Within PBEsol (partly with r2SCAN force constants) + T-matrix and Boltzmann transport, a tantalum-on-carbon substitution (Ta_C) in 4H-carborundum in P6_3mc, no. 186 (4H structure, tantalum relaxes away from the quasi-cubic carbon site, net charge +1, 1 × 10^20 defects/cm^3, ignoring scattering by free carriers, within the RTA at 300 K) (remark: the same calculation in r2SCAN missed its lab check on dopants that give free carriers; the defect's scattering is probably a little low; from a small supercell, whose images affect the defect strongly) is found to have a phonon frequency (below which 50% of the heat is carried) of 2.3 THz and a phonon mean free path (below which 50% of the heat is carried) of 310 nm.

Within HSE06 (partly with r2SCAN force constants) + T-matrix and Boltzmann transport, a phosphorus-on-gallium substitution (P_Ga) in zinc-blende gallium(III) arsenide in F-43m, no. 216 (1e20 neutral defects per cm³ at 300 K, in the relaxation time approximation) (remark: the same calculation in r2SCAN missed its lab check; from a small supercell, whose images affect the defect strongly; the force constants are rough) is found to have a phonon frequency (below which 50% of the heat is carried) of 2.6 THz and a phonon mean free path (below which 50% of the heat is carried) of 55 nm.